Simulation summary

monoclinic O8P2PtSr in #12; r2SCAN; density-of-states mass of conduction electrons 5.1 m₀; effective conduction band density of states (300 K) 2.9e+20 cm^-3; spacing of the two lowest CBs 0.58 eV; hole eff. mass 3.7 m₀; hole DOS mass mdh 6.1 m₀; effective DOS Nv (T = 300 K) 3.8e+20 cm^-3